At the GGA-PBE level, monoclinic magnesium iodate (Mg(IO3)2) (space group P2_1) shows a formation energy of -0.9 eV/atom.